First-principles data

5-layer stack of BN in Ab Ba Ab Ba Ab stacking, sites lettered from the bottom, anions in capitals by rev-vdW-DF2 with spin-orbit coupling (remark: not checked against measurements) => energy of the top of the valence band measured from the vacuum level on the upper side, at 0.93 of the distance from Γ to K -6.027 eV, share of the VBM partial charge density in layer 1 from the bottom 14 %, share of the VBM partial charge density in layer 2 from the bottom 24 %, share of the VBM partial charge density in layer 3 from the bottom 26 %, share of the VBM partial charge density in layer 4 from the bottom 24 %, share of the VBM partial charge density in layer 5 from the bottom 14 %
3-layer WS<sub>2</sub> with AbA BcB CbC stacking, sites lettered from the bottom, anions in capitals by optB86b-vdW (remark: not checked against measurements) => valence band maximum with respect to the top-surface vacuum level -5.417 eV, conduction band edge with respect to the vacuum level above the slab -4.181 eV
untwisted double-layer MoS<sub>2</sub> with staggered AbA BcB stacking order, under a vertical pressure of 4 GPa, sites lettered from the bottom, anions in capitals by rev-vdW-DF2 (remark: not checked against measurements) => valence band maximum with respect to the top-surface vacuum level -5.475 eV, conduction band edge with respect to the vacuum level above the slab -4.560 eV
4-layer WSe<sub>2</sub> with AbA BcB CaC BcB stacking, sites lettered from the bottom, anions in capitals by r²SCAN+rVV10 (remark: not checked against measurements) => VB edge position at Γ relative to E<sub>vac</sub> on the upper side -5.067 eV, share of the VBM partial charge density in layer 1 from the bottom 6 %, share of the VBM partial charge density in layer 2 from the bottom 34 %, share of the VBM partial charge density in layer 3 from the bottom 48 %, share of the VBM partial charge density in layer 4 from the bottom 12 %, vacuum-aligned CBM at fractional position 0.53 along Γ→K (top-side vacuum reference) -3.778 eV
4-layer stack of InSe in AbbA BccB AbbA BaaB stacking, sites lettered from the bottom, anions in capitals by r²SCAN+rVV10 (remark: not checked against measurements) => energy of the top of the valence band measured from the vacuum level on the upper side, at 0.11 of the distance from Γ to K -5.728 eV, share of the VBM partial charge density in layer 1 from the bottom 16 %, share of the VBM partial charge density in layer 2 from the bottom 36 %, share of the VBM partial charge density in layer 3 from the bottom 35 %, share of the VBM partial charge density in layer 4 from the bottom 14 %, conduction band minimum at Γ relative to the top vacuum level -4.549 eV
0°-aligned SnS<sub>2</sub>-on-GaSe heterobilayer in the AbbA CaB registry, sites lettered from the bottom, anions in capitals, strained to a common lattice by rev-vdW-DF2 with spin-orbit coupling (remark: not checked against measurements) => energy of the top of the valence band measured from the vacuum level on the upper side, at 0.24 of the distance from Γ to K -6.024 eV, share of the VBM partial charge density in layer 1 from the bottom 90 %, share of the VBM partial charge density in layer 2 from the bottom 10 %, CB edge position (M point) vs. top vacuum level -5.564 eV, wavefunction weight on layer 1 from the bottom at the conduction band edge E<sub>c</sub> 2 %, wavefunction weight on layer 2 from the bottom at the conduction band edge E<sub>c</sub> 98 %
2D SnSe (monolayer, SnS prototype), at -4% biaxial strain, relaxed from a polar start by LDA (remark: not checked against measurements; it has no polar well) => valence band maximum with respect to the top-surface vacuum level -4.406 eV, conduction band edge with respect to the vacuum level above the slab -3.514 eV
3-layer stack of WSi2N4 in AbBcBbA BcCaCcB CaAbAaC stacking, sites lettered from the bottom, anions in capitals by HSE06 on r²SCAN+rVV10 geometries (remark: not checked against measurements) => VB edge position at Γ relative to E<sub>vac</sub> on the upper side -5.291 eV, share of the VBM partial charge density in layer 1 from the bottom 90 %, share of the VBM partial charge density in layer 2 from the bottom 9 %, share of the VBM partial charge density in layer 3 from the bottom 0.00 %, conduction band minimum at K relative to the top vacuum level -2.825 eV, wavefunction weight on layer 1 from the bottom at the conduction band edge E<sub>c</sub> 0.00 %
WSSe/MoSe<sub>2</sub> heterobilayer with AbA BaB stacking (WSSe on top, S-W-Se from bottom to top), sites lettered from the bottom, anions in capitals, strained to a common lattice by rev-vdW-DF2 (remark: not checked against measurements) => valence band maximum with respect to the top-surface vacuum level -4.756 eV, conduction band edge with respect to the vacuum level above the slab -3.669 eV
4-layer stack of H-MoTe2 in AbA BcB CaC AbA stacking, sites lettered from the bottom, anions in capitals by LDA (remark: not checked against measurements) => valence band maximum with respect to the top-surface vacuum level -5.075 eV, conduction band edge with respect to the vacuum level above the slab -4.320 eV
SnS-type monolayer SnS, at -1% biaxial strain, relaxed from a polar start by r²SCAN+rVV10 (remark: not checked against measurements) => VB edge position at Γ relative to E<sub>vac</sub> on the upper side -4.875 eV, conduction band minimum at Γ relative to the top vacuum level -3.081 eV
parallel bilayer of MgCl2 on H-MoTe2 in AbA CaB stacking, sites lettered from the bottom, anions in capitals, strained to a common lattice by LDA (remark: not checked against measurements) => valence band maximum with respect to the top-surface vacuum level -4.994 eV, conduction band edge with respect to the vacuum level above the slab -3.823 eV